Calculated properties

Calculations on Ti-site Ta in Ti$_2$W [P$\bar{3}$m1, no. 164] (sublattice concentration 1/36) with TM (remark: doubtful: it includes the strain energy of another functional's geometry) yield a substitution energy of -0.11 eV.